[DFT (r2SCAN)] titanium dioxide(B) (C2/m, monoclinic): ρ = 3.72 g/cm^3, energy above the lowest-energy combination of other phases = -149 meV atom⁻¹, atomization energy per atom = 6.78 eV per atom [experimental value: density = 3.73 g/cm³ (TiO2(B), monoclinic); TiO2 (phase not stated): cohesive energy = 1913 kJ/mol, or 6.609 eV per atom (atomisation enthalpy at 298 K)]
[DFT (PBEsol)] CuTa2Te4 (P21/m, monoclinic): ρ = 9.48 g/cm^3, energy above the lowest-energy combination of other phases = 31 meV atom⁻¹, DOS at the Fermi level = 0.35 per eV per atom
[DFT (r2SCAN)] YMn2B6 (Immm), (121) surface (remark: on (121), next to Mn): activation barrier E_a for H2(ads) dissociation calculated with the r2SCAN functional = 0.05 eV, DFT-r2SCAN transition-state energy for bond cleavage in H2 = -0.12 eV
[r²SCAN+U] kutnahorite (CaMn(CO3)2): rigidity modulus = 39 GPa, Young's modulus E = 103 GPa
[DFT (r2SCAN)] (100)-oriented cubic BaFeO3 surface, slab: large: adsorption energy E_ads of H at the r2SCAN level = -2.308 eV
[r²SCAN+rVV10] Sc3Mg2Tc (P-3m1, trigonal): ΔH_f = -0.1 eV per atom
[hybrid DFT (HSE06)] Cs2LiSbBr6 (Fm-3m, cubic): calculated lowest direct bandgap = 3.46 eV, calculated fundamental gap including spin–orbit effects = 2.91 eV
[r²SCAN+U] HfVO4 (C2/m, monoclinic): surface oxygen vacancy formation energy = 3.52 eV
[DFT (r2SCAN)] AlB2-type zirconium diboride (P6/mmm, hexagonal), isolated Sr impurity: Zr-site substitutional solution enthalpy of Sr = 1.71 eV, enthalpy of solution of Sr substituting for Zr at the solubility limit = 2.94 eV, volume change per Sr atom substituting for Zr = 8.8 Å³
[DFT (r2SCAN)] LaZn2Al2 (I4/mmm): ΔH_f = -0.5 eV per atom
[DFT (PBEsol)] (113)-oriented Cu15CdGa4 surface (P4/mmm, tetragonal): specific surface energy = 1.4 J m-2
[r²SCAN+rVV10] AgMnBr4 (P21/c, monoclinic): interlayer sliding barrier = 2.05 meV/Å², sliding barrier ΔE_slide (larger value if there are two inequivalent gaps) = 2.05 meV/Å²
[the study of a defect (r²SCAN, against HSE06's band edges)] Cu2HgSiTe2S2 (C2, monoclinic), nickel interstitial defect (Ni_i): ΔE_f of the defect at midgap under optimal growth conditions for its formation = 1.70 eV, interstitial formation energy at mid-gap (elemental reference) = 1.03 eV
[r²SCAN+rVV10] tin(II) oxide carbodiimide (Sn2O(CN2)) (Pccn, orthorhombic): ρ = 4.93 g/cm^3, energy above the lowest-energy combination of other phases = 60 meV atom⁻¹, atomization energy per atom = 4.93 eV per atom
[G₀W₀@r²SCAN] LiReO2F4 (P-421m, tetragonal): calculated direct–fundamental quasiparticle gap difference (G₀W₀, electron–hole interaction neglected) = 0.00 eV
[hybrid DFT (HSE06)] LTT La2CoO4: maximum local moment m_max = 2.51 Bohr magnetons, μ_0M = 0.00 T, energy change from FM to the most stable non-FM ordering = -67 meV per magnetic atom [experimental value: La2CoO4 (phase not stated): ordered moment = 2.9 μB (single crystal, for Co, same in both magnetic phases, not corrected for zero-point reduction, neutron diffraction)]
[DFT (r2SCAN)] sodium triniobate (NaNb3O8) (Pmmn, orthorhombic): calculated bandgap energy = 3.1 eV
[DFT (r2SCAN)] (112)-oriented Pd8Au2Te surface (C2/m, monoclinic): work function φ = 5.1 eV
[DFT (r2SCAN)] (110)-oriented LiPd2Be surface (Fm-3m, cubic): work function φ = 3.9 eV
[DFT (r2SCAN)] KBaVO4 (Pnma, orthorhombic): ΔH_f = -2.9 eV per atom
[DFT (r2SCAN)] CoSn2 (I4/mcm): maximum local moment m_max = 0.59 Bohr magnetons, μ_0M = 0.00 T, spin polarization ratio at the Fermi energy (absolute value) = 0.00 %, energy change from FM to the most stable non-FM ordering = -18.3 meV per magnetic atom
[the study of adsorption in HSE06 (starting from r²SCAN's structures)] (11-20)-oriented Chevrel-phase LaMo6Se8 surface: adsorption energy E_ads of H at the HSE06 level = -0.02 eV
[DFT (r2SCAN)] ε-Ag2V4O11 (C2/m) (remark: without LO-TO splitting): highest Γ-point phonon frequency = 1015 cm^-1
[r²SCAN+rVV10] MgSb2Se4 (Cmc21): ρ = 5.14 g/cm^3, energy above the lowest-energy combination of other phases = -2 meV atom⁻¹, atomization energy per atom = 3.23 eV per atom